DFT results

## Cl substituting for Co at the coincidence interface of Si-terminated CoSi2(111) with Ru(0001), most stable site, 1 solute atom per 0.86 nm² of interface area, commensurate at 7:13 surface cells, rotation 5.2°, ε(Ru) = 2% and 2%
r2SCAN meta-GGA results
remark: an idealized interface, with no sites tried inside the Ru
solute-to-nearest-Si distance for the Cl solute: 2.44 Å
solute-to-nearest-Ru distance for the Cl solute: 3.35 Å
net Bader charge of the Cl solute: -0.80 e
atomic volume of the Cl solute (Voronoi): 17.7 Å³

## Cl substituting for Mo at the coincidence interface of tetragonal MoSi2(110) with β-Si3N4(0001), most favorable segregation site, 1 solute per 0.53 nm², supercell with 3:1 surface cells, rotation angle 29.9°, in-plane strains in Si<sub>3</sub>N<sub>4</sub> of 3.1% and 2.8%
r2SCAN meta-GGA results
remark: an idealized interface, with no sites tried inside the Si3N4
solute-to-nearest-Si distance for the Cl solute: 2.06 Å
solute-to-nearest-N distance for the Cl solute: 2.84 Å
net Bader charge of the Cl solute: -0.87 e
atomic volume of the Cl solute (Voronoi): 17.6 Å³

## Cl substituting for Co at the coincidence interface of B20 CoSi(001) with O-terminated α-quartz SiO2(0001), most stable site, one solute atom per 1.54 nm², matched at 8:7 surface cells, rotated by 0°, SiO2 strained by 2.9% and 1.8%
r2SCAN meta-GGA results
remark: an idealized interface, with no sites tried inside the SiO2; the partner has distorted; the host has moments that may be an artifact; the interface was relaxed in a higher electronic state
solute-to-nearest-Si distance for the Cl solute: 2.12 Å
solute-to-nearest-Co distance for the Cl solute: 2.39 Å
solute-to-nearest-O distance for the Cl solute: 2.79 Å
net Bader charge of the Cl solute: -0.71 e
atomic volume of the Cl solute (Voronoi): 19.0 Å³

## Cl substituting for Ti at the (011) twin boundary in C54 TiSi2, most stable site, one solute atom per 1.13 nm², with a the shortest axis and c the longest
r2SCAN meta-GGA results
solute-to-nearest-Si distance for the Cl solute: 2.32 Å
solute-to-nearest-Ti distance for the Cl solute: 2.51 Å
net Bader charge of the Cl solute: -0.78 e
atomic volume of the Cl solute (Voronoi): 17.2 Å³

## Cl on the Si site at the Σ11 (113)[1-10] symmetric tilt grain boundary in fluorite CoSi<sub>2</sub>, lowest-energy site, one solute atom per 0.94 nm²
r2SCAN meta-GGA results
remark: may not be fully relaxed
solute-to-nearest-Si distance for the Cl solute: 2.21 Å
solute-to-nearest-Co distance for the Cl solute: 2.22 Å
atomic volume of the Cl solute (Voronoi): 17.6 Å³